Simulation summary

* reactant complex of the gas-phase oxidative addition Ir(MeCp) + H2O → IrH(MeCp)(OH), triplet: ωB97X-D3(BJ) O-H bond length (bond that breaks during the reaction) 0.97 Å, Mayer bond index of the O-H bond that the reaction cleaves 0.96, d(Ir–O) for the bond formed by the reaction 2.19 Å, Mayer bond order of the Ir–O bond formed in the reaction 0.32, d(Ir–H) for the bond formed by the reaction 2.65 Å, Mayer bond order of the Ir–H bond formed in the reaction 0.00
* transition structure for MoH(CH3O)Cl4 formation from MoCl4 and CH3OH by gas-phase oxidative addition, singlet path: ωB97X-D3(BJ) interatomic distance R(O-H) of the cleaving bond 1.45 Å, O–H Mayer BO (bond being broken) 0.16, forming Mo–O bond length 2.04 Å, Mayer bond order (MBO) of the Mo–O bond being formed 0.74, forming Mo–H bond length 1.63 Å, Mayer bond order (MBO) of the Mo–H bond being formed 0.71
* gaseous HOBr⁻, doublet, in loosely held pieces, anion of: hypobromous acid: ωB97X-D3(BJ) distance between the oxygen and hydrogen atoms 1.001 Å, distance between the oxygen and bromine atoms 3.248 Å, angle subtended at O by Br and H 0 degrees
* conversion of Ir(acac)(CO) to IrH(acac)(OH)(CO) by vapor-phase oxidative addition of H2O, acac: acetylacetonate: ωB97X-D3(BJ) O···H distance for the cleaved bond in the product 2.88 Å, O-H Mayer BO (cleaved bond, product) 0.03, interatomic distance R(Ir-O) of the newly created bond in the product 1.95 Å, product Mayer bond order for the newly created Ir–O bond 0.94, interatomic distance R(Ir-H) of the newly created bond in the product 1.53 Å, product Mayer bond order for the newly created Ir–H bond 0.97
* reactant-complex minimum on the gas-phase potential energy surface for the oxidative addition Co(CO)3 + H2O → CoH(OH)(CO)3, doublet: ωB97X-D3(BJ) O-H bond length (bond that breaks during the reaction) 0.96 Å, Mayer bond index of the O-H bond that the reaction cleaves 0.97, d(Co–O) for the bond formed by the reaction 2.13 Å, Mayer bond order of the Co–O bond formed in the reaction 0.24, d(Co–H) for the bond formed by the reaction 2.66 Å, Mayer bond order of the Co–H bond formed in the reaction 0.00
* the transition state of the gas-phase oxidative addition Ru(PhEt) + H2O → RuH(PhEt)(OH), singlet path; PhEt: ethylbenzene: ωB97X-D3(BJ) interatomic distance R(O-H) of the cleaving bond 1.24 Å, O–H Mayer BO (bond being broken) 0.46, forming Ru–O bond length 2.10 Å, Mayer bond order (MBO) of the Ru–O bond being formed 0.43, forming Ru–H bond length 1.67 Å, Mayer bond order (MBO) of the Ru–H bond being formed 0.56
* the gas-phase oxidative addition Ru(chd)(CO)2 + H2O → RuH(chd)(OH)(CO)2, chd: 1,3-cyclohexadiene: ωB97X-V (remark: a species has a lower, rearranged form) O···H distance for the cleaved bond in the product 3.03 Å, O-H Mayer BO (cleaved bond, product) 0.00, interatomic distance R(Ru-O) of the newly created bond in the product 1.96 Å, product Mayer bond order for the newly created Ru–O bond 0.78, interatomic distance R(Ru-H) of the newly created bond in the product 1.55 Å, product Mayer bond order for the newly created Ru–H bond 0.92
* transition state of the gas-phase oxidative addition Ir(EtCp) + CH3OH → IrH(CH3O)(EtCp), triplet path: ωB97X-D3(BJ) interatomic distance R(O-H) of the cleaving bond 1.34 Å, O–H Mayer BO (bond being broken) 0.37, forming Ir–O bond length 2.06 Å, Mayer bond order (MBO) of the Ir–O bond being formed 0.54, forming Ir–H bond length 1.68 Å, Mayer bond order (MBO) of the Ir–H bond being formed 0.61
* gaseous HOF⁻, doublet, in loosely held pieces, anion of: hypofluorous acid: ωB97X-D3(BJ) distance between the oxygen and hydrogen atoms 1.102 Å, distance between the oxygen and fluorine atoms 2.404 Å, angle subtended at O by F and H 0 degrees
* gas-phase reaction SiCl(CH3)3 + Si(O)(OSiH3)3 → SiCl(CH2)(CH3)2 + Si(OH)(OSiH3)3, second reactant: a molecular model of a non-bridging oxygen, which is an Si-O radical; surface modeled: silica: ωB97X-D3(BJ) length of the newly formed O–H bond in the second product 0.96 Å, Mayer bond index for the O-H bond formed in the second product 0.93, Hirshfeld charge of the reaction-site O atom in the second product -0.31 e
* gaseous H2O: PBE0-D3(BJ) O-H internuclear distance 0.96 Å
* gas-phase oxidative-addition pathway from Rh(CH2CHCH2)(CO) + H2O to RhH(CH2CHCH2)(OH)(CO): ωB97X-D3(BJ) O···H distance for the cleaved bond in the product 2.71 Å, O-H Mayer BO (cleaved bond, product) 0.02, interatomic distance R(Rh-O) of the newly created bond in the product 1.98 Å, product Mayer bond order for the newly created Rh–O bond 0.84, interatomic distance R(Rh-H) of the newly created bond in the product 1.50 Å, product Mayer bond order for the newly created Rh–H bond 0.94